Simulation summary

| crystal | space group | theory | remark | formation energy [eV/atom] |
|---|---|---|---|---|
| TiNbCN | R3m | revTPSS | doubtful: it includes the strain energy of another functional's geometry | -1.20 |
| LiCaPbNbO6 | F-43m | DFT-PBEsol | - | -2.04 |
| NiCoCu2In2 | P-6m2 | PET-OMat-S (machine-learned potential) | - | 0.10 |
| RuIr3Si8 | C2/m | DFT-PBEsol | doubtful: it includes the strain energy of another functional's geometry | -0.48 |